DFT results

Compound & Space group & Case & Functional & Remark & Result \\
\hline
elemental ruthenium (Ru) & P6₃/mmc & suspended 0.47 nm diameter [10-10]-oriented nanowire, periodic cell containing 6 atoms & r2SCAN & magnetic here, unlike the bulk, perhaps spuriously; another spin state competes; a lower magnetic state may have been missed & Fermi-level DOS per atom 0.994 states/(eV atom) \\
amorphous SiO2 with 4.1 OH per nm² & - & reaction [C4H6O2]H* + RuO4 → [C4H6O2]ORuO2(OH)* at a full inhibitor layer of butanoic acid (bound by nPrCOOH + OH* → C4H7O2* + H2O; 3.4 per nm²), 1.45 nm² cell & HSE06-D3(BJ)//r2SCAN+rVV10 & not checked against measurements; its electronic state is in doubt; one patch of a glass that a learned potential made; the slab has a lower form & E_TS − E(separated reactants) 0.54 eV; ΔE‡ (from the adsorbed state) 1.07 eV \\
low-density amorphous structure of InGaZnO₄ at 5.24 grams per cubic centimetre & - & O atom (of a hydroxyl; neighbours Ga at 1.88 Å (which has 4 O), In at 2.17 Å (5 O); H at 0.977 Å; 0.98 Å from the defect) at interstitial H (charge +1; as a hydroxyl; nearest metals Ga at 2.3 Å, Zn at 2.5 Å, In at 2.6 Å, Ga at 2.8 Å and Zn at 3.4 Å) & r2SCAN & such values missed their lab check; a learned potential made the glass; includes a lasting rearrangement of the glass & C_Q(¹⁷O) 6.78 MHz; EFG asymmetry parameter η 0.74 \\
a-HfO₂ slab with 6.7 surface OH per nm² & - & reaction O-[C4H12NSi]* + Hf(NMe2)4 → O-Hf(NMe2)3* + [C4H12NSi]NMe2 (Hf(NMe2)4 = tetrakis(dimethylamido)hafnium) at a full inhibitor layer of bis(dimethylamino)dimethylsilane (bound by SiMe2(NMe2)2 + H* → SiC4H12N* + C2H7N; 1.7 per nm²), supercell area 1.19 nm², p_gas = 10 Pa & transition-state theory on ωB97M-V//r2SCAN+rVV10 & not checked against measurements; a higher saddle may lie on the way; an unconfirmed saddle; one patch of a glass that a learned potential made; other bonds change too; with estimated vibrations & log10 k_fwd (k_fwd in s⁻¹, adsorbed reactant) at 250 °C -9.8 \\
4H-carborundum & - & vanadium substituting for Si, k configuration on the Si sublattice, M(q = +1) = 0 μ_B, M(q = 0) = 1 μ_B & r2SCAN & such energies were too low in their lab check & classical (Franck-Condon) emission energy for radiative electron capture at charge +1 1.31 eV; vertical optical ionization energy, electron to the conduction band, initial charge state 0 1.94 eV; vertical emission energy for radiative hole capture at charge state 0 0.66 eV; vertical valence-band-to-defect transition energy, initial charge +1 1.30 eV \\
amorphous Ga2O3 & - & O atom (bonded to 4 Ga at 1.93 to 2.10 Å), defect-free, quenched sample 3 & HSE06 on r2SCAN geometries & such values missed their lab check; a learned potential made the glass & C_Q(¹⁷O) 3.55 MHz \\
Si(100)-(2×1):F with one F per dimer Si atom & - & one impact of a neutral 25 eV H atom, incident along the normal, on a line that passes 1.31 Å from Si 2.5 Å below the top and 0.63 Å from Si 3.9 Å below the top, slab at 0 K, at the moment of the greatest force on the projectile & r2SCAN molecular dynamics & one trajectory, not a mean & instantaneous force on the projectile 76.7 eV/Å; distance from the impinging particle to its closest silicon neighbor 0.76 Å; signed depth of the projectile from the uppermost host atom (positive downward) 6.18 Å; kinetic energy (KE) of the impinging particle 4.56 eV \\
monoclinic zirconium(IV) oxide & P2₁/c & S_O defect, at the O site with 3 Zr neighbors (average distance 2.09 Å), spin moment 1 μB in the +1 charge state and 0 μB in the 0 charge state & HSE06 & it has rearranged away from the named sites; one charge is never the lowest (negative U); the host also self-traps holes; such barriers missed their lab check, and real ones can be far lower & classical hole capture barrier at charge 0 from the configuration coordinate diagram 0.15 eV; activation barrier for capture of a hole at charge 0, Marcus model 0.03 eV \\